Calculated properties

Compound, Space group, Theory, Remark, Highest Γ-point phonon frequency [cm⁻¹]
Nb2Rh3 intermetallic, "I4/mmm, #139", PET-OMat-S (machine-learned potential), without LO-TO splitting, 229
ordered In0.8Al0.2P0.4As0.6, "R3m, #160", MACE-MPA-0 (machine-learned potential), without LO-TO splitting, 398